| formula | symmetry | system | theory | remark | N(E) within ~0.4 eV of E_F [states/eV per atom] |
|---|---|---|---|---|---|
| TiCoNiSi6 | P3m1 | Cu substituting for Co, 1 in 4 | PBE | doubtful: the average over energy may be far from the value at the Fermi level itself, and can even change the other way | 0.316 |
| TaSi4C5 | #156 | - | PBE | - | 0.215 |
| Mn (manganese) | #225 | - | WC | doubtful | 1.434 |
| TaNb5N6 | #187 | - | optB88-vdW | - | 0.145 |